{"compound": "0°-aligned WS₂/WS₂ bilayer (bottom layer AbA, top layer BcB)", "system": "+1% in-plane biaxial strain, sites labeled bottom to top, uppercase for anions and lowercase for cations", "method": "optB86b-vdW", "remark": "not checked against measurements", "VBM relative to the vacuum level above [eV]": -5.484, "vacuum-aligned CBM (top-side vacuum reference) [eV]": -4.236}
{"compound": "TMS-functionalized α-cristobalite SiO₂(101) with 2.4 O-TMS and 2.4 OH per nm²", "system": "surface Si atom (bonded to O and 2 C, and to O of the adsorbate; 1.3 Å below the adsorbate-free surface's top heavy atom) beside reacted HCOOH (turned into C2H5O2 (with CH3 from the slab, on Si)), adsorbed at an areal density of 0.61/nm²", "method": "r2SCAN on r2SCAN+rVV10 geometries", "remark": "one of several forms of this termination; other products may be lower", "ground-state QTAIM charge of Si [e]": 3.01, "Bader charge on Si in the core-hole state, including the charge of the hole [e]": 2.60}
{"compound": "bond scission of adsorbed Al(CH₃)I that gives Al(CH₃)* and I* on molybdenum (111)", "method": "optB88-vdW//rev-vdW-DF2", "remark": "the same calculation in rev-vdW-DF2 missed its lab check; no saddle, as the path falls straight to the products", "barrier along the proposed path, relative to the adsorbed reactant [eV]": 0.03}
{"compound": "unsupported ultrathin film of alpha-phase Ga₂O₃ (corundum, R3̄c) consisting of 14 cation layers parallel to (011̄2)", "system": "indices defined for lattice constants 5.0, 5.0, 13.4 Å, nothing adsorbed", "method": "one-shot HSE06 on r2SCAN+rVV10 orbitals and geometries", "remark": "not checked against measurements", "E_surf (mean of both faces) [J/m2]": 1.4, "energy relative to the bulk β (C2/m) phase [meV per cation]": 237.4, "energy of the crystal that it was cut from relative to the bulk β (C2/m) phase [meV per cation]": 72.4}
{"compound": "surface decomposition of SiBr₂* to SiBr* + Br* on the Si termination of Mo₃Si(110)", "method": "harmonic transition-state theory on r2SCAN+rVV10//rev-vdW-DF2", "remark": "the same calculation in rev-vdW-DF2 missed its lab check on barriers", "log10 of the forward rate coefficient in s⁻¹ at 200 °C": 9.5, "log10 of the forward rate coefficient in s⁻¹ at 300 °C": 10.1, "log10 of the forward rate coefficient in s⁻¹ at 400 °C": 10.5, "log10 of the site-normalized backward rate constant in s⁻¹ at unit coverages, 300 °C": 8.8, "log10 of the reactive sticking coefficient at 300 °C": 0.0}
{"compound": "freestanding (001) film of orthorhombic TiO₂ (brookite, space group Pbca) with a thickness of 6 cation layers", "system": "top and bottom surfaces each with 2 additional O bonded as peroxide per 50 Å² in-plane cell, indices in the 9.2 × 5.4 × 5.1 Å basis", "method": "r2SCAN+rVV10", "remark": "not checked against measurements", "mean bond length of oxygen with 2 cation neighbours on the face of higher vacuum level E_vac [Å]": 1.83, "average net Bader charge of O with 2 cation neighbors at the face with the higher E_vac [e]": -1.07, "mean bond length of oxygen with 3 cation neighbours on the face of higher vacuum level E_vac [Å]": 1.98, "average net Bader charge of O with 3 cation neighbors at the face with the higher E_vac [e]": -1.18, "mean bond length of peroxide O bound to 1 cation (at the face with the higher vacuum level) [Å]": 1.97, "mean Bader charge of peroxide O bound to 1 cation (at the face with the higher vacuum level) [e]": -0.59}
{"compound": "amorphous InGaO_x (In/Ga = 1/1)", "system": "Ga atom (bonded to 4 O; 3.36 Å from the defect) at an O vacancy (charge +2; the missing O was bonded to 2 In and 1 Ga; nearest metals In at 2.2 Å, In at 2.4 Å, Ga at 2.8 Å, Ga at 3.1 Å and Ga at 3.4 Å)", "method": "r2SCAN", "remark": "such values missed their lab check; a learned potential made the glass; includes a lasting rearrangement of the glass", "NQCC C_Q for Ga-71 [MHz]": 20.0, "electric field gradient asymmetry parameter": 0.42}
{"compound": "gas-phase reaction HfCl3(NEtMe) → HfCl3 + NEtMe", "method": "ωB97M(2)//PBE0-D3(BJ)", "remark": "not checked against measurements", "bond-breaking enthalpy at 298 K [kJ/mol]": 411.4}
{"compound": "gaseous SiH2(NiPr2)", "system": "name: (diisopropylamido)dihydridosilicon", "method": "ωB97M-V//ωB97X-D3(BJ)", "remark": "not checked against measurements", "IP_vert [eV]": 6.71, "adiabatic ionisation potential (AIP) [eV]": 5.92, "vertical electron affinity EA_v [eV]": 0.37, "adiabatic electron affinity [eV]": 1.17, "vertical photodetachment energy of the anion [eV]": 1.91}
{"compound": "conversion of adsorbed CHCHCO and adsorbed oxygen into adsorbed CCHCO and adsorbed OH on Co(0001)", "method": "harmonic transition-state theory on RPBE//rev-vdW-DF2", "log10(kf/s⁻¹) at 200 °C, per site at unit coverages": 0.9, "log10(kf/s⁻¹) at 300 °C, per site at unit coverages": 3.1, "log10(kf/s⁻¹) at 400 °C, per site at unit coverages": 4.6, "log10 of the site-normalized backward rate constant in s⁻¹ at unit coverages, 300 °C": 5.9}
{"compound": "the reaction Ti(C2H4)CpCl2* → TiCpCl2* + C2H4* on Al-terminated γ-TiAl(110)", "method": "harmonic transition-state theory on rev-vdW-DF2", "remark": "this method missed its lab check on barriers", "log10 of the forward rate coefficient in s⁻¹ at 200 °C": 8.2, "log10 of the forward rate coefficient in s⁻¹ at 300 °C": 9.1, "log10 of the forward rate coefficient in s⁻¹ at 400 °C": 9.8, "log10 of the site-normalized backward rate constant in s⁻¹ at unit coverages, 300 °C": 4.8}
{"compound": "cubic Nb", "space_group": "Im3̄m", "system": "substrate-free layer, 2.99 nm thick, parallel to the (100) plane, thickness 18 ML, temperature 300 K, current direction [001]", "method": "r2SCAN", "remark": "not checked against measurements", "width-normalised ballistic conductance for a chemical potential shift of -0.2 eV [G₀/nm]": 63.3, "width-normalised ballistic conductance for a chemical potential shift of -0.1 eV [G₀/nm]": 58.1, "width-normalised ballistic conductance for a chemical potential shift of +0.1 eV [G₀/nm]": 50.7, "width-normalised ballistic conductance for a chemical potential shift of +0.2 eV [G₀/nm]": 42.6}
{"compound": "rearrangement of surface-bound C6 from its cyclic to its open-chain isomer on the Rh (211) facet", "system": "chain-C6: a chain of bare carbon atoms, ring-C6: a ring of bare carbon atoms", "method": "r2SCAN+rVV10//rev-vdW-DF2", "remark": "not checked against measurements; the slab's lower magnetic state isn't used", "reaction energy relative to isolated adsorbed species, without coadsorbate interactions [eV]": -1.70}
{"compound": "Ir_Nb substitutional defect in amorphous NbN", "system": "mean across local environments, one per site", "method": "r2SCAN", "remark": "a learned potential made the glass", "Bader effective charge of Ir, positive for electron loss [e]": -0.12, "volume enclosed by the zero-flux surfaces around Ir [Å³]": 18.1, "μ(Ir) [Bohr magnetons]": 0.0, "distance between Ir and the closest atom [Å]": 2.02}
{"compound": "low-density a-InGaZnO₄ (ρ = 5.53 g/cm³)", "system": "In atom (with a share of the trapped electrons; neighbours O at 2.14, 2.16 and 2.18 Å; nearest metal Zn at 2.54 Å; 2.04 Å from the defect) at an O vacancy holding one H (charge -1; as H on metal; the missing O was bonded to 2 In, 1 Ga and 1 Zn; nearest metals Zn at 1.6 Å, In at 2.0 Å, In at 2.7 Å, Ga at 3.3 Å and Zn at 3.4 Å)", "method": "HSE06 on r2SCAN geometries", "remark": "such values missed their lab check, which had only other elements; a learned potential made the glass; metals trap two of the electrons, and in HSE06 such forms are almost never as stable as charge +1; includes a lasting rearrangement of the glass", "¹¹⁵In quadrupolar coupling constant C_Q [MHz]": -506, "electric field gradient asymmetry parameter": 0.16}
{"compound": "clean (100) surface of TiN", "system": "tricarbonyl(trimethylenemethane)ruthenium adsorbed on a full inhibitor layer of butylamine (bound by BuNH2 → C4H10N* + ½ H2; 5.6 per nm²), less one molecule per cell,, slab cell with a surface area of 1.78 nm²", "method": "r2SCAN+rVV10", "remark": "not checked against measurements; its electronic state is in doubt", "adsorption energy for molecular (undissociated) adsorption, negative if favourable [eV]": -0.76}
{"compound": "uncovered (111) face of copper", "system": "band of the antisymmetric deformation of CH3 bonded to C (2 modes per cell) at the reacting site after the step EtSH → SEt* + H* (EtSH dissociates at a bond to H), A_cell = 0.9 nm²", "method": "PBEsol", "remark": "such values missed their lab check in r2SCAN+rVV10; the product may have lower forms", "ω_harm (intensity-weighted mean) [1/cm]": 1396}
{"compound": "isolated neutral V–Fe atom pair", "system": "unrestricted formalism, lowest electronic state obtained", "method": "scalar-relativistic r2SCAN", "number of spin-up minus spin-down electrons with the atoms 1.1 Å apart": 1, "number of spin-up minus spin-down electrons with the atoms 1.2 Å apart": 1, "number of spin-up minus spin-down electrons with the atoms 1.3 Å apart": 1, "number of spin-up minus spin-down electrons with the atoms 1.4 Å apart": 1}
{"compound": "amorphous mixed oxide of indium, gallium and zinc in the atomic proportions 1:4:1", "system": "O atom (bonded to 3 Ga; 3.43 Å from the defect) at interstitial H (charge -1; as H on metal; nearest metals Zn at 1.6 Å, Ga at 1.8 Å, Ga at 2.7 Å, Ga at 3.4 Å and Ga at 3.4 Å)", "method": "LAK on r2SCAN geometries", "remark": "such values missed their lab check; a learned potential made the glass; usually not the lowest form at this charge", "C_Q(¹⁷O) [MHz]": 6.42}
{"compound": "amorphous mixed oxide of indium, gallium and zinc in the atomic proportions 1:2:1", "system": "In atom (neighbours O at 2.10, 2.11, 2.14, 2.19 and 2.21 Å; nearest metal Ga at 3.02 Å; 6.35 Å from the defect) at interstitial H (charge 0; as H on metal; nearest metals Zn at 1.7 Å, Zn at 2.6 Å, Ga at 2.9 Å, Ga at 3.2 Å and Zn at 3.3 Å)", "method": "r2SCAN", "remark": "a learned potential made the glass; the structure isn't a minimum in HSE06; this method's Ga and In couplings were 30 to 70% too small in two measured radicals; the isotropic part lacks core polarization; this form is never the stable one in HSE06", "isotropic hyperfine parameter a for In-115 [MHz]": 15.2, "¹¹⁵In HFCC (smallest-magnitude principal component) [MHz]": 14.1, "middle eigenvalue of the In-115 hyperfine matrix (ordered by magnitude) [MHz]": 14.4, "largest-magnitude principal value of the ¹¹⁵In hyperfine tensor [MHz]": 17.0}
{"compound": "gas-phase reaction Pt(CH2CHCH2)2 → PtH(CH2CHCH2) + CH2CCH2", "method": "rev-vdW-DF2//PBE0-D3(BJ)", "remark": "not checked against measurements", "ΔrH(298 K) [kJ/mol]": 249.4}
{"compound": "amorphous mixed oxide of indium, gallium and zinc in the atomic proportions 5:1:6", "system": "O atom (neighbours Zn at 1.96 Å (which has 4 O), Zn at 2.02 Å (4 O), In at 2.09 Å (4 O), Zn at 2.10 Å (4 O); 2.3 Å from the defect) at an O vacancy (charge 0; the missing O was bonded to 2 In and 2 Zn; nearest metals Zn at 2.1 Å, In at 2.3 Å, Zn at 2.3 Å, In at 2.5 Å and Zn at 2.9 Å)", "method": "HSE06 ΔSCF on r2SCAN geometries", "remark": "not checked against measurements; a learned potential made the glass; it may ionize in a larger cell", "O 1s XPS binding energy shift vs. the mean over O atoms in the defect-free film [eV]": 0.07}
{"compound": "amorphous GaZnO_x (Ga/Zn = 5/1)", "system": "H atom (neighbours Ga at 1.75 Å (which has 4 O), Ga at 2.03 Å (3 O), Ga at 2.19 Å (3 O); nearest O at 2.33 and 2.64 Å) at an O vacancy holding one H (charge 0; as H on metal; the missing O was bonded to 3 Ga; nearest metals Ga at 1.3 Å, Ga at 1.7 Å, Ga at 2.8 Å, Ga at 3.3 Å and Ga at 3.5 Å)", "method": "HSE06 on r2SCAN geometries", "remark": "not checked against measurements; a learned potential made the glass; this form is never the stable one in HSE06", "isotropic hyperfine coupling a_iso(¹H) [MHz]": 161, "principal hyperfine parameter Aii of ¹H (smallest in magnitude) [MHz]": 149, "intermediate-magnitude principal value of the ¹H hyperfine tensor [MHz]": 150, "largest-magnitude principal value of the ¹H hyperfine tensor [MHz]": 183}
{"compound": "wurtzite AlN co-doped with Zn (8.33% of cation sites) and Ti (8.33% of cation sites)", "system": "fully relaxed Al₄₀Zn₄Ti₄N₄₈ supercell, one special quasi-random structure", "method": "r2SCAN+rVV10", "effective number of nearest neighbors of Al": 4.0, "mean Al bond length [Å]": 1.889, "effective number of nearest neighbors of Zn": 4.0, "mean Zn bond length [Å]": 2.026, "effective number of nearest neighbors of Ti": 4.0, "mean Ti bond length [Å]": 1.922}
{"compound": "the aqueous cleavage of the Si-O bond of SiF3-OSi(OH)3 (a cluster model of SiO2) by water (helped by H3PO4)", "system": "3 further explicit waters, etchant at 1 mol/L, associative path", "method": "r2SCAN-D4/SMD//B3LYP-D4", "remark": "this method missed its lab check", "Δ‡G at 25 °C (greatest increase from the reactants or any preceding local minimum) [kJ/mol]": 35.7, "log10 of the Eyring rate constant per bond (s⁻¹) at 25 °C and 1 M etchant": 6.5}
{"compound": "gaseous WFCl5⁺", "system": "doublet, cation of: pentachlorofluorotungsten", "method": "ωB97X-D3(BJ)", "W partial atomic charge (Hirshfeld) [e]": 0.66, "F partial atomic charge (Hirshfeld) [e]": -0.13, "lowest net atomic charge on Cl from Hirshfeld population analysis [e]": 0.04, "most positive Cl net atomic charge by Hirshfeld partitioning [e]": 0.11, "Hirshfeld ρs(W)": 0.01, "Hirshfeld ρs(F)": 0.00}
{"compound": "tetragonal (P42/nmc) ZrO2", "system": "clamped to the polar phase's (111) plane at +1% biaxial strain, in its own lowest orientation", "method": "LDA", "remark": "not checked against measurements", "minimum pseudocubic lattice parameter [Å]": 5.048, "bpc (apc ≤ bpc ≤ cpc) [Å]": 5.050, "largest pseudocubic lattice parameter [Å]": 5.150}
{"compound": "amorphous Ga-Zn oxide (Ga:Zn = 2:1)", "system": "O atom (bonded to 3 Ga; 3.03 Å from the defect) at an O vacancy (charge +2; the missing O was bonded to 2 Ga and 2 Zn; nearest metals Ga at 1.8 Å, Zn at 2.3 Å, Zn at 2.6 Å, Ga at 2.6 Å and Zn at 3.0 Å)", "method": "r2SCAN", "remark": "not checked against measurements; a learned potential made the glass; includes a lasting rearrangement of the glass; without the cell's charged background, about 0.2 eV higher per unit of positive charge; with the core hole its sign may differ", "initial-state O 1s core-level binding energy shift relative to the O average in the defect-free film [eV]": 0.64, "change in the atom's initial-state O 1s binding energy on introducing the defect [eV]": 0.22}
{"compound": "monoclinic As₂Se₃", "system": "nitrogen atom occupying a selenium lattice site (N_Se), 4e position, CN = 2 (As), average neighbour distance 2.41 Å", "method": "DD-RSH-CAM", "remark": "this method missed its lab check", "highest stable charge q [e]": 1, "q_min (lowest stable charge state) [e]": -1}
{"compound": "tetragonal Zr₂Ag", "space_group": "I4/mmm", "system": "DFT-r2SCAN optimised crystal structure", "method": "r2SCAN", "a-axis ρ₀λ figure of merit in the constant-mean-free-path approximation [×10⁻¹⁶ Ω m²]": 17.8, "resistivity–mean free path product for transport along c, constant-λ approximation [×10⁻¹⁶ Ω m²]": 15.6, "ρλ product (constant mean free path, from the direction-averaged conductivity) [×10⁻¹⁶ Ω m²]": 17.0}
{"compound": "gas-phase ligand exchange Cu(iPr-amd) + AlH(CH3)2 → CuH + Al(iPr-amd)(CH3)2", "system": "iPr-amd: N,N'-diisopropylacetamidinate", "method": "transition-state theory with Eckart tunneling on PBE0-D3(BJ)//ωB97X-D3(BJ)", "remark": "not checked against measurements; in ωB97M-V at 300 °C it's limited by collisions, so only an upper bound; overstated, as the saddle lies below the reactants", "log10 of the high-pressure-limit rate constant (cm³ molecule⁻¹ s⁻¹) at 100 °C": -9.5, "log10 of the high-pressure-limit rate constant (cm³ molecule⁻¹ s⁻¹) at 200 °C": -9.4, "log10 of the high-pressure-limit rate constant (cm³ molecule⁻¹ s⁻¹) at 300 °C": -9.4, "log10 of the high-pressure-limit rate constant (cm³ molecule⁻¹ s⁻¹) at 400 °C": -9.4}
{"compound": "tetragonal MoSi₂", "space_group": "I4/mmm", "system": "substrate-free layer, 2.96 nm thick, parallel to the (101) plane, 30 atomic layers thick, Si surface and Mo subsurface layers on each side, 0.99 Å apart before relaxation", "method": "RPBE on rescaled r2SCAN geometries", "remark": "not checked against measurements", "energy per atom relative to the bulk crystal at 0 K [eV per atom]": 0.116, "(E − E_bulk)/A at 0 K (A the nominal surface area) [J/m2]": 2.03}